First-principles data

| formula | space group | case | functional | remark | result | expt. |
|---|---|---|---|---|---|---|
| tetragonal Zn2OS | I-42d | Li dopant on a Zn site (Li_Zn) | r2SCAN with HSE06 band edges | further charges may be stable | zero-phonon line energy E_ZPL for capture of an electron by the defect with charge 0 1.94 eV; lattice reorganization energy λ (e⁻ capture, initial q = 0) 0.68 eV; avg. phonon energy (e⁻ capture at q = 0) 35 meV; lower bound on the Huang–Rhys factor S for electron capture in charge state 0 19.2; classical electron capture barrier for charge state 0 0.58 eV; photoluminescence peak energy for radiative recombination of a conduction-band electron with the defect in charge state 0 1.26 eV | - |
| cubic ordered Cd0.875Zn0.125Te | F-43m | Al dopant on a Zn site (Al_Zn), at the defect's most favorable μ limit | r2SCAN+rVV10 with HSE06 band edges | - | defect formation energy ΔH_D,q (q = +1, E_F = E_V) -0.90 eV; defect formation energy ΔH_D,q (q = 0, E_F = E_V) 0.69 eV | - |
| (110) monoclinic Cr2GaNaO8 surface | C2/m | a half layer of O termination above Cr, a half layer of O and 2 O | r2SCAN | - | offset of occupied surface levels above the VB edge 0.81 eV; half the trace of the surface stress tensor (tensile positive) 0.3 N/m | - |
| (001) tetragonal InMg2CuS4 surface | I-42m | a half layer of CuIn termination above 2 S | r2SCAN | - | average surface energy of the two slab faces 0.88 J m⁻²; bulk CBM minus lowest unoccupied surface-state energy 0.38 eV; tensile surface stress averaged over both faces and all in-plane directions -0.1 N/m | - |
| ScPSe2S2 | P-1 | - | r2SCAN+rVV10 | - | volume per atom 24.0 Å³/atom | - |
| (110) monoclinic RbSmC2O6 surface | C2/c | O termination above Rb | r2SCAN | 4f levels left out | theoretical band gap at the surface 4.20 eV | - |
| tetragonal Nb5Te4 | I4/m | tantalum dissolved at low concentration | r2SCAN | it replaces Nb | solution enthalpy at the solid solubility limit 0.23 eV; ΔV 0.4 Å³ per solute atom | - |
| (110) tetragonal Sn2CdMgP4 surface | I-4 | MgSnP2 termination above CdSnP2, from the bulk band edges | r2SCAN+rVV10 | - | electron affinity (EA) 4.10 eV | - |
| 2H-MoS2 | P6_3/mmc | Cl–Ta defect pair (Cl_S–Ta_Mo) | HSE06 | - | acceptor ionization energy (0/-) 1.37 eV; (0/-) charge transition level below the CBM 0.07 eV | - |
| triclinic ordered Ga1.75Al0.25O3 | P-1 | missing O atom (V_O), 2i site at (0.45, 0.22, 0.44) | r2SCAN with HSE06 band edges | further charges may be stable | ZPL energy for hole capture by the 0 charge state 2.62 eV; Franck–Condon shift for hole capture at charge 0 1.30 eV; ⟨ħω⟩ (h⁺ capture, initial q = 0) 47 meV; HR factor S, lower limit (h⁺ capture, charge state 0) 27.4; classical barrier height E_b for nonradiative h⁺ capture at q = 0 0.34 eV; free-to-bound emission peak (radiative hole capture, initial q = 0) 1.32 eV | - |
| ZnGe0.75Sn0.25As2 | I-42d | random substitutional alloy | HSE06 | - | E_c(k) − E_VBM at zone-boundary k = (0.5, 0.5, 0) 1.30 eV | - |
| Rh3Ga5 | P-1 | (001) surface, ending in Ga over Rh | r2SCAN | - | work function φ 4.36 eV | - |
| Sc2Se2S | C2/m | (131) surface, ending in S over Sc4Se4 | r2SCAN | - | half the trace of the surface stress tensor (tensile positive) 0.9 N/m | - |
| cubic ordered AlSb0.25As0.75 | P-43m | missing Sb atom (V_Sb), at the defect's most favorable μ limit | r2SCAN+rVV10 with HSE06 band edges | further charges may be stable | energy of defect formation with the Fermi level at the gap centre 2.91 eV | - |
| HoPdBi | F-43m | (111) surface, ending in Bi over Pd and, on the other side, ending in Ho over Pd | r2SCAN | - | average surface energy of the two slab faces 1.45 J m⁻²; tensile surface stress averaged over both faces and all in-plane directions 0.8 N/m | - |
| (110) 3C-SiC surface | F-43m | SiC termination above SiC, from the bulk band edges | HSE06 | - | valence band maximum below the vacuum level 6.57 eV | SiC (cubic, F-43m): ionisation energy 7 eV (photoemission threshold) |